DFT results

SevenNet-0 (machine-learned potential) run on PbCdSeTe [R3m], (11-20) surface, 6.5 Å film finished: γ_surf = 0.21 J m-2
GGA-PBEsol run on indium nitride (InN), (110) slab, ~8 Å thick, outermost In replaced by Ga finished: D(E) averaged from about 0.2 eV below to about 0.2 eV above EF = 0.272 states/eV per atom
GGA-PBEsol run on rhombohedral ScGaMgO4 (11-20) surface [R3m], thickness t = 8.3 Å finished: electron affinity χ = 2.64 eV
GGA-PBE run on HfZrO4 [I41/a] (remark: doubtful: it includes the strain energy of another functional's geometry) finished: mixing energy relative to HfO2 and ZrO2 in the P42/nmc structure = 1.703 meV/atom
r2SCAN+rVV10 run on GeTe, (100) film, about 12 Å thick finished: electron affinity χ = 3.85 eV
PET-OMat-S (machine-learned potential) run on hexagonal gadolinium chloride (0001) surface, thickness t = 6.1 Å finished: γ_surf = 0.36 J m-2
PBE+U run on rhombohedral FeCoC2O6 [R-3], In_Co, 1/4 substitution finished: total spin magnetic moment of the cell = 24 μ_B, largest on-site spin moment = 3.587 μ_B
LDA run on orthorhombic ZrTiSi2 (010) surface [Pmc21], thickness t = 15.4 Å (remark: doubtful: it includes the strain energy of another functional's geometry) finished: γ_surf = 2.76 J m-2
AM05 run on cubic ZnCdAl4O8 [F-43m] finished: E_f = -2.50 eV atom⁻¹
SevenNet-0 (machine-learned potential) run on tetragonal SnSi2Ge3 [I-4m2] (remark: without LO-TO splitting) finished: top zone-centre optical mode = 334 cm^-1
r2SCAN+D4 run on B3 magnesium oxide (110) surface, thickness t = 9.8 Å finished: VBM depth below vacuum = 5.80 eV; vs observed: MgO (Fm-3m): ionisation energy = 9.1 eV (UPS)
r²SCAN run on trigonal ZrVN2 [P-3m1], Ti_Zr, (0001) biaxial strain ε∥ = -4.5% (ordered-cell indexing), 1 of 9 sublattice sites finished: substitution energy = -0.75 eV